Formula & Symmetry & Case & Method & Remark & Result \\
\hline
Ru (ruthenium metal) & P6$_{3}$/mmc, no. 194 & Ag substituting for Ru at the (10$\bar{1}$1) coherent twin boundary & RPBE on r2SCAN geometries & not checked against measurements & segregation energy E$_{seg}$ at the fault-plane site with the smaller atomic volume, negative if segregation is favourable -0.037 eV; E$_{seg}$ at the most stable site near the fault, negative for binding -0.200 eV \\
SiC & P63mc & P on Si's site at the quadruple Shockley stacking fault (4,4) on (0001), 4H polytype, Zhdanov numbers counted towards the Si face, charge +1 & r2SCAN (VASP) & not checked against measurements; uncertain by about 0.01 eV from the potential step across the fault & energy change on moving the guest from a bulk cubic site on its lower-energy side of the polar fault to the site nearest the fault plane (negative if bound) 0.172 eV; energy change on moving the guest from a bulk cubic site on its lower-energy side of the polar fault to the lowest-energy site near the fault (negative if bound) 0.099 eV \\